Calculated properties

According to DFT-PBEsol, wurtzite BeO (P63mc) (+2.4% biaxial strain in the (10-10) plane, other dimensions held) has a theoretical band gap E_g of 6.92 eV. As measured, unstrained BeO (P63mc) has a band gap of 10.6 eV.

At the DFT-PBEsol level, Ir1 Pd1 (R-3m) (-2.4% biaxial strain in the (0001) plane) shows a theoretical band gap E_g of 0.00 eV.

According to DFT-PBE, Be1 Cu2 Ni1 (P4/mmm) (on the lattice of NiCu2Zn) has a theoretical band gap E_g of 0.00 eV.

According to DFT (LDA), NiAs-type TiAs (P6_3/mmc) (+0.8% biaxial strain in the (0001) plane) has a theoretical band gap E_g of 0.00 eV.